Calculated properties

BaGeSiO5 (P21/c); HSE06; computed least direct gap: 5.85 eV; density: 4.13 g/cm³; energy above competing phases: 21 meV/atom